DFT results

At the DD-r²SCAN level, a selenium atom occupying an oxygen lattice site (Se_O) in monoclinic HfO₂ (P2₁/c) (at the O site with 3 Hf neighbors (average distance 2.08 Å), spin moment 1 μB in the +1 charge state and 0 μB in the 0 charge state) (remark: it has rearranged away from the named sites; one charge is never the lowest (negative U); such values missed their lab check) shows a vertical emission energy for radiative capture of an electron by the defect in charge state +1 of 2.90 eV and an optical ionization energy (vertical) for electron detrapping from charge 0 of 5.24 eV.